Relaxed structures from a DFT study of N on Te's site at the Cd core of the 30° Shockley partial in CdTe (F-43m)

They can include metastable forms and reference structures, such as a clean host or a free molecule. Learned potentials proposed many of the starting structures, and made any amorphous part.

The defect in the perfect supercell (Cd288NTe287), relaxed in r2SCAN:
576
Lattice="24.0947 -22.7167 0 24.0947 22.7167 0 0 0 18.5481" pbc="T T T"
Te 13.389 -12.316 0
Te 21.422 -12.31 -0.001
Cd 16.066 -11.365 -0.001
Cd 24.1 -11.359 -0.001
Te 16.067 -8.522 0
Te 24.104 -8.517 0
Cd 10.707 -7.578 0
Cd 18.745 -7.572 0
Cd 26.785 -7.57 -0.001
Te 10.705 -4.736 0
Te 18.747 -4.73 0.001
Te 26.795 -4.729 0.001
Cd 5.335 -3.791 -0.001
Cd 13.384 -3.787 0
Cd 21.427 -3.781 0.001
Cd 29.482 -3.792 0.001
Te 13.385 -0.945 -0.001
Te 21.419 -0.939 0.001
Te 29.462 -0.949 -0.001
Cd 8.024 0.001 -0.002
Cd 16.062 0.008 0
Cd 24.101 0.002 0.002
Te 16.061 2.85 -0.001
Te 24.095 2.844 0.001
Te 32.134 2.826 -0.001
Cd 18.736 3.808 0
Cd 26.776 3.785 0.001
Cd 34.82 3.754 0
Te 26.771 6.626 0.001
Te 34.81 6.601 0.001
Cd 21.411 7.588 -0.002
Cd 29.452 7.566 0.002
Cd 37.484 7.557 -0.001
Te 29.448 10.408 0.001
Cd 32.128 11.346 0.001
Cd 24.084 11.366 0.001
Te 32.125 14.189 0
Cd 18.68 15.184 0.006
Te 38.781 -4.704 2.164
Cd 33.578 -3.806 2.25
Cd 36.2 -0.098 2.246
Cd 22.752 -18.935 2.316
Te 22.76 -16.092 2.317
Te 30.788 -16.092 2.316
Cd 17.403 -15.159 2.314
Cd 25.437 -15.143 2.316
Te 17.406 -12.314 2.317
Te 25.444 -12.301 2.316
Te 33.468 -12.299 2.317
Cd 20.083 -11.361 2.317
Cd 28.123 -11.352 2.315
Cd 36.14 -11.327 2.314
Te 12.048 -8.526 2.319
Te 20.086 -8.518 2.318
Te 28.131 -8.511 2.316
Te 36.155 -8.498 2.3
Cd 14.726 -7.575 2.319
Cd 22.765 -7.569 2.318
Cd 30.813 -7.563 2.31
Cd 38.846 -7.532 2.282
Te 6.682 -4.738 2.317
Te 14.726 -4.733 2.319
Te 22.769 -4.727 2.32
Te 30.865 -4.725 2.297
Cd 9.36 -3.79 2.318
Cd 17.406 -3.783 2.32
Cd 25.453 -3.786 2.321
Cd 41.467 -3.823 2.281
Te 1.321 -0.951 2.312
Te 33.492 -0.964 2.301
Te 41.485 -0.964 2.299
Te 9.366 -0.949 2.317
Te 17.402 -0.941 2.319
Te 25.442 -0.944 2.321
Cd 3.999 -0.007 2.315
Cd 12.043 0.004 2.317
Cd 20.08 0.011 2.321
Cd 28.126 -0.005 2.319
Cd 44.147 -0.011 2.314
Te 4.01 2.835 2.315
Te 12.046 2.846 2.315
Te 28.115 2.837 2.321
Te 36.163 2.767 2.298
Te 44.173 2.834 2.316
Te 20.075 2.853 2.319
Cd 6.686 3.785 2.316
Cd 14.721 3.804 2.316
Cd 22.756 3.794 2.32
Cd 30.798 3.772 2.318
Cd 38.822 3.758 2.308
Te 14.719 6.645 2.312
Te 22.75 6.635 2.318
Te 30.791 6.616 2.32
Te 38.823 6.605 2.315
Cd 9.37 7.58 2.317
Cd 17.386 7.628 2.303
Cd 25.43 7.575 2.321
Cd 33.474 7.552 2.32
Te 25.426 10.415 2.319
Te 33.468 10.396 2.32
Te 17.369 10.47 2.282
Cd 36.144 11.348 2.319
Cd 20.056 11.381 2.31
Cd 28.106 11.356 2.32
Te 20.052 14.218 2.304
Te 28.102 14.197 2.318
Cd 30.782 15.136 2.319
Cd 22.729 15.158 2.309
Te 22.691 17.996 2.279
Cd 25.377 18.924 2.303
Te 24.093 -19.878 4.636
Cd 26.77 -18.932 4.635
Te 18.745 -16.093 4.636
Te 26.773 -16.091 4.636
Cd 21.422 -15.144 4.635
Cd 29.45 -15.144 4.636
Te 13.39 -12.318 4.636
Te 21.425 -12.302 4.636
Te 29.452 -12.304 4.636
Cd 16.067 -11.365 4.635
Cd 24.104 -11.354 4.635
Cd 32.13 -11.355 4.635
Te 16.068 -8.522 4.637
Te 24.108 -8.512 4.636
Te 32.136 -8.518 4.635
Cd 10.705 -7.58 4.638
Cd 18.746 -7.57 4.637
Cd 26.79 -7.568 4.634
Cd 34.821 -7.578 4.621
Te 10.702 -4.737 4.638
Te 18.75 -4.728 4.638
Te 26.811 -4.727 4.631
Te 34.829 -4.739 4.625
Te 42.807 -4.723 4.624
Cd 5.327 -3.794 4.632
Cd 13.381 -3.788 4.638
Cd 21.431 -3.779 4.641
Cd 29.506 -3.796 4.615
Cd 37.519 -3.813 4.555
Te 5.344 -0.952 4.634
Te 29.472 -0.954 4.633
Te 37.496 -0.967 4.623
Te 13.383 -0.946 4.636
Te 21.421 -0.936 4.64
Te 45.503 -0.946 4.632
Cd 8.021 -0.005 4.635
Cd 16.06 0.009 4.637
Cd 24.104 0.003 4.64
Cd 32.159 -0.024 4.625
Cd 40.171 -0.017 4.62
Cd 48.177 -0.003 4.634
Te 8.027 2.836 4.635
Te 24.095 2.845 4.639
Te 32.142 2.821 4.632
Te 40.163 2.83 4.633
Te 16.058 2.851 4.635
Cd 34.833 3.736 4.617
Cd 10.704 3.788 4.635
Cd 18.732 3.814 4.633
Cd 26.778 3.784 4.641
Cd 42.836 3.781 4.634
Te 10.706 6.627 4.636
Te 26.77 6.626 4.64
Te 34.816 6.587 4.631
Te 18.722 6.657 4.624
Cd 13.38 7.585 4.634
Cd 21.406 7.588 4.634
Cd 29.452 7.564 4.64
Cd 37.486 7.554 4.634
Te 13.38 10.422 4.632
Te 21.399 10.428 4.63
Te 29.446 10.406 4.64
Cd 32.128 11.343 4.641
Cd 16.053 11.385 4.628
Cd 24.078 11.369 4.633
Te 16.045 14.223 4.626
Te 24.074 14.209 4.63
Te 32.123 14.187 4.639
Cd 26.754 15.147 4.634
Cd 18.724 15.156 4.633
Te 26.739 17.987 4.623
Cd 21.39 18.929 4.627
Cd 22.754 -18.932 6.955
Te 22.759 -16.09 6.955
Te 30.787 -16.093 6.955
Cd 17.406 -15.149 6.955
Cd 25.436 -15.143 6.955
Te 17.408 -12.306 6.955
Te 25.438 -12.302 6.955
Te 33.466 -12.303 6.955
Cd 20.086 -11.356 6.955
Cd 28.117 -11.355 6.955
Cd 36.143 -11.35 6.955
Te 12.049 -8.529 6.955
Te 20.09 -8.514 6.956
Te 28.122 -8.515 6.956
Te 36.14 -8.514 6.956
Cd 14.726 -7.577 6.956
Cd 22.769 -7.565 6.956
Cd 30.805 -7.573 6.956
Cd 38.814 -7.552 6.956
Te 6.671 -4.737 6.955
Te 14.726 -4.734 6.955
Te 22.783 -4.723 6.956
Te 30.817 -4.734 6.956
Te 38.797 -4.715 6.955
Cd 9.352 -3.793 6.955
Cd 17.404 -3.782 6.956
Cd 25.472 -3.787 6.956
Cd 33.505 -3.801 6.956
Cd 41.477 -3.79 6.955
Te 9.362 -0.952 6.955
Te 33.484 -0.959 6.956
Te 1.329 -0.947 6.954
Te 17.401 -0.939 6.955
Te 25.449 -0.945 6.956
Te 41.494 -0.947 6.955
Cd 4.006 -0.004 6.955
Cd 12.04 -0.002 6.955
Cd 20.078 0.019 6.956
Cd 28.135 -0.012 6.956
Cd 36.17 -0.035 6.955
Cd 44.168 -0.005 6.954
Te 4.014 2.837 6.955
Te 12.043 2.839 6.955
Te 28.123 2.832 6.955
Te 36.157 2.812 6.955
Te 44.174 2.838 6.955
Te 20.068 2.862 6.955
Cd 6.69 3.784 6.955
Cd 14.718 3.796 6.955
Cd 22.752 3.797 6.955
Cd 30.808 3.767 6.956
Cd 38.83 3.769 6.955
Te 14.718 6.635 6.955
Te 22.744 6.638 6.955
Te 30.795 6.611 6.955
Te 38.825 6.614 6.955
Cd 33.482 7.536 6.956
Cd 9.369 7.576 6.955
Cd 17.392 7.595 6.955
Cd 25.425 7.579 6.955
Te 17.384 10.435 6.956
Te 25.418 10.42 6.955
Te 33.471 10.384 6.955
Cd 36.144 11.344 6.955
Cd 20.064 11.372 6.956
Cd 28.1 11.358 6.955
Te 20.062 14.21 6.956
Te 28.096 14.2 6.955
Cd 30.777 15.138 6.955
Cd 22.739 15.152 6.955
Te 22.73 17.991 6.954
Cd 25.41 18.928 6.955
Te 24.093 -19.878 9.274
Cd 26.77 -18.932 9.274
Te 18.745 -16.093 9.274
Te 26.773 -16.091 9.274
Cd 21.422 -15.145 9.275
Cd 29.45 -15.144 9.275
Te 13.39 -12.319 9.275
Te 21.425 -12.302 9.275
Te 29.453 -12.304 9.274
Cd 16.067 -11.366 9.275
Cd 24.104 -11.354 9.276
Cd 32.131 -11.355 9.276
Te 16.068 -8.522 9.274
Te 24.108 -8.512 9.275
Te 32.136 -8.518 9.277
Cd 10.705 -7.58 9.273
Cd 18.746 -7.571 9.274
Cd 26.789 -7.567 9.278
Cd 34.821 -7.578 9.292
Te 10.702 -4.738 9.272
Te 18.75 -4.728 9.273
Te 26.811 -4.727 9.281
Te 34.829 -4.739 9.287
Te 42.808 -4.723 9.285
Cd 5.327 -3.794 9.278
Cd 13.381 -3.788 9.273
Cd 21.431 -3.779 9.271
Cd 29.506 -3.796 9.297
Te 5.343 -0.952 9.275
Te 29.472 -0.953 9.279
Te 37.496 -0.968 9.287
Te 13.383 -0.946 9.274
Te 21.421 -0.936 9.271
Te 45.503 -0.946 9.277
Cd 8.021 -0.005 9.275
Cd 16.06 0.009 9.275
Cd 24.104 0.003 9.272
Cd 32.159 -0.024 9.287
Cd 40.171 -0.017 9.29
Cd 48.178 -0.003 9.275
Te 8.027 2.836 9.275
Te 24.095 2.845 9.271
Te 32.142 2.821 9.278
Te 40.163 2.829 9.276
Te 16.058 2.85 9.276
Cd 34.833 3.736 9.294
Cd 10.704 3.787 9.275
Cd 18.732 3.814 9.278
Cd 26.778 3.784 9.27
Cd 42.836 3.781 9.276
Te 10.706 6.627 9.274
Te 26.77 6.626 9.27
Te 34.816 6.587 9.279
Te 18.722 6.656 9.285
Cd 13.38 7.585 9.276
Cd 21.406 7.588 9.276
Cd 29.452 7.564 9.271
Cd 37.486 7.554 9.277
Te 13.38 10.422 9.278
Te 21.398 10.428 9.281
Te 29.446 10.407 9.271
Cd 32.128 11.343 9.27
Cd 16.053 11.385 9.284
Cd 24.078 11.369 9.278
Te 16.044 14.222 9.286
Te 24.074 14.209 9.28
Te 32.123 14.187 9.271
Cd 26.754 15.147 9.276
Cd 18.723 15.156 9.28
Te 26.739 17.987 9.285
Cd 21.391 18.929 9.283
Cd 37.518 -3.813 9.356
Cd 22.752 -18.935 11.593
Te 22.76 -16.092 11.593
Te 30.788 -16.091 11.594
Cd 17.403 -15.159 11.596
Cd 25.437 -15.143 11.594
Te 17.406 -12.315 11.594
Te 25.444 -12.301 11.594
Te 33.469 -12.299 11.594
Cd 20.082 -11.362 11.594
Cd 28.123 -11.352 11.596
Cd 36.141 -11.327 11.595
Te 12.048 -8.526 11.591
Te 20.085 -8.519 11.593
Te 28.13 -8.512 11.596
Te 36.154 -8.498 11.612
Cd 14.726 -7.575 11.592
Cd 22.764 -7.569 11.593
Cd 30.812 -7.563 11.602
Cd 38.843 -7.531 11.628
Te 6.682 -4.738 11.592
Te 14.726 -4.733 11.591
Te 22.769 -4.727 11.591
Te 30.865 -4.725 11.614
Cd 9.36 -3.79 11.592
Cd 17.405 -3.783 11.591
Cd 25.453 -3.786 11.592
Cd 41.467 -3.824 11.628
Te 1.321 -0.951 11.597
Te 33.492 -0.965 11.61
Te 41.485 -0.964 11.61
Te 9.366 -0.949 11.593
Te 17.402 -0.941 11.592
Te 25.442 -0.944 11.591
Cd 3.999 -0.007 11.595
Cd 12.043 0.004 11.594
Cd 20.08 0.011 11.591
Cd 28.126 -0.005 11.594
Cd 44.147 -0.012 11.595
Te 4.01 2.835 11.595
Te 12.046 2.846 11.595
Te 28.115 2.837 11.59
Te 36.163 2.765 11.612
Te 44.173 2.833 11.593
Te 20.075 2.853 11.592
Cd 6.686 3.785 11.594
Cd 14.721 3.804 11.595
Cd 22.756 3.794 11.591
Cd 30.798 3.772 11.593
Cd 38.822 3.757 11.602
Te 14.72 6.645 11.598
Te 22.75 6.634 11.592
Te 30.791 6.616 11.59
Te 38.823 6.603 11.595
Cd 9.37 7.58 11.594
Cd 17.386 7.63 11.606
Cd 25.431 7.575 11.59
Cd 33.473 7.552 11.59
Te 25.427 10.415 11.591
Te 33.467 10.396 11.59
Te 17.368 10.472 11.631
Cd 36.144 11.348 11.592
Cd 20.056 11.381 11.601
Cd 28.106 11.356 11.591
Te 20.051 14.218 11.609
Te 28.102 14.197 11.592
Cd 30.782 15.137 11.591
Cd 22.727 15.157 11.601
Te 22.691 17.995 11.63
Cd 25.376 18.924 11.606
Te 38.781 -4.704 11.746
Cd 33.578 -3.807 11.664
Cd 36.199 -0.099 11.664
Te 24.085 -19.886 13.913
Cd 26.762 -18.935 13.913
Te 18.742 -16.109 13.913
Te 26.774 -16.093 13.912
Cd 21.417 -15.154 13.913
Cd 29.452 -15.14 13.914
Te 13.389 -12.316 13.911
Te 21.422 -12.311 13.912
Te 29.463 -12.3 13.914
Cd 16.066 -11.366 13.911
Cd 24.1 -11.359 13.912
Cd 32.142 -11.344 13.918
Te 16.067 -8.523 13.911
Te 24.104 -8.517 13.911
Te 32.153 -8.507 13.917
Cd 10.707 -7.578 13.91
Cd 18.745 -7.572 13.911
Cd 26.785 -7.57 13.912
Te 10.706 -4.736 13.91
Te 18.747 -4.73 13.91
Te 26.795 -4.729 13.911
Cd 5.335 -3.792 13.911
Cd 13.384 -3.787 13.911
Cd 21.427 -3.781 13.911
Cd 29.482 -3.792 13.912
Te 45.483 -0.959 13.915
Te 5.347 -0.95 13.911
Te 13.385 -0.945 13.911
Te 21.419 -0.939 13.91
Te 29.462 -0.949 13.912
Cd 8.024 0.001 13.911
Cd 16.062 0.008 13.911
Cd 24.101 0.002 13.91
Cd 32.151 -0.02 13.928
Cd 48.158 -0.013 13.915
Te 8.031 2.842 13.912
Te 16.061 2.85 13.911
Te 24.095 2.843 13.91
Te 32.134 2.826 13.912
Te 40.158 2.806 13.916
Cd 10.706 3.8 13.913
Cd 18.736 3.808 13.911
Cd 26.776 3.785 13.911
Cd 34.819 3.753 13.91
Cd 42.829 3.761 13.917
Te 10.712 6.64 13.913
Te 18.73 6.649 13.912
Te 26.771 6.626 13.909
Te 34.809 6.6 13.91
Cd 13.384 7.608 13.916
Cd 21.412 7.587 13.912
Cd 29.452 7.566 13.909
Cd 37.484 7.556 13.911
Te 13.385 10.447 13.915
Te 21.407 10.425 13.913
Te 29.448 10.408 13.909
Cd 32.128 11.346 13.91
Cd 24.085 11.365 13.91
Te 24.08 14.203 13.913
Te 32.125 14.189 13.91
Cd 26.757 15.143 13.912
Cd 18.683 15.186 13.91
Te 26.75 17.984 13.912
Cd 34.828 -7.539 13.954
Te 34.972 -4.712 13.967
Te 42.695 -4.704 14.021
Te 37.517 -1.113 13.966
Cd 40.134 -0.041 13.951
Cd 16.032 11.482 13.953
Te 15.992 14.322 14.02
Cd 21.29 18.916 13.952
Cd 37.788 -4.008 14.439
Cd 22.719 -18.966 16.229
Te 22.748 -16.117 16.229
Te 30.807 -16.074 16.229
Cd 17.404 -15.156 16.229
Cd 25.423 -15.157 16.229
Te 17.406 -12.313 16.229
Te 25.437 -12.313 16.229
Te 33.515 -12.254 16.229
Cd 20.083 -11.361 16.229
Cd 28.115 -11.359 16.229
Cd 36.191 -11.238 16.23
Te 12.048 -8.526 16.229
Te 20.085 -8.519 16.23
Te 28.122 -8.519 16.23
Te 36.272 -8.398 16.23
Cd 14.726 -7.576 16.23
Cd 22.764 -7.569 16.23
Cd 30.804 -7.569 16.23
Cd 38.811 -6.918 16.221
Te 6.683 -4.737 16.229
Te 14.726 -4.733 16.229
Te 22.769 -4.728 16.23
Te 30.822 -4.731 16.23
N 38.818 -4.731 16.229
Cd 40.877 -3.997 16.228
Cd 9.361 -3.79 16.229
Cd 17.405 -3.783 16.23
Cd 25.453 -3.786 16.23
Cd 33.521 -3.828 16.23
Te 41.428 -1.109 16.229
Te 33.497 -0.969 16.23
Te 1.327 -0.949 16.228
Te 9.367 -0.948 16.229
Te 17.402 -0.941 16.229
Te 25.439 -0.944 16.23
Cd 44.078 -0.09 16.229
Cd 4.004 0 16.229
Cd 12.044 0.004 16.229
Cd 20.08 0.011 16.23
Cd 28.122 -0.006 16.23
Cd 36.201 -0.042 16.232
Te 4.019 2.842 16.229
Te 12.047 2.846 16.229
Te 28.114 2.837 16.23
Te 36.152 2.805 16.229
Te 44.146 2.773 16.229
Te 20.075 2.853 16.229
Cd 6.695 3.801 16.229
Cd 14.722 3.803 16.229
Cd 22.756 3.792 16.23
Cd 30.797 3.775 16.23
Cd 38.822 3.764 16.229
Te 14.722 6.644 16.229
Te 22.752 6.633 16.229
Te 30.79 6.618 16.229
Te 38.823 6.61 16.229
Cd 9.387 7.621 16.229
Cd 17.392 7.613 16.229
Cd 25.432 7.575 16.23
Cd 33.473 7.551 16.229
Te 25.427 10.415 16.229
Te 33.468 10.396 16.229
Te 17.388 10.452 16.231
Cd 36.144 11.348 16.229
Cd 20.066 11.394 16.229
Cd 28.106 11.356 16.23
Te 20.046 14.224 16.231
Te 28.105 14.196 16.229
Cd 22.721 15.145 16.229
Cd 30.783 15.138 16.229
Te 22.718 17.985 16.229
Cd 25.395 18.927 16.229
Cd 37.787 -4.014 18.02
Te 42.694 -4.706 18.436
Te 15.989 14.324 18.436
Te 24.085 -19.886 18.544
Cd 26.762 -18.935 18.544
Te 18.742 -16.109 18.545
Te 26.774 -16.093 18.546
Cd 21.417 -15.154 18.545
Cd 29.452 -15.14 18.545
Te 29.463 -12.3 18.545
Cd 32.142 -11.344 18.541
Te 32.154 -8.507 18.543
Cd 34.829 -7.538 18.509
Te 34.972 -4.711 18.493
Te 37.517 -1.115 18.494
Te 45.483 -0.959 18.542
Te 5.348 -0.95 18.546
Cd 32.151 -0.021 18.531
Cd 40.132 -0.04 18.508
Cd 48.158 -0.013 18.542
Te 8.031 2.842 18.546
Te 40.158 2.807 18.541
Cd 10.706 3.8 18.545
Cd 42.83 3.762 18.54
Te 10.712 6.641 18.545
Te 18.731 6.649 18.545
Cd 13.384 7.609 18.542
Te 13.387 10.448 18.543
Te 21.406 10.426 18.545
Cd 16.034 11.488 18.511
Te 24.08 14.204 18.545
Cd 26.758 15.144 18.546
Te 26.75 17.984 18.545
Cd 21.288 18.915 18.507
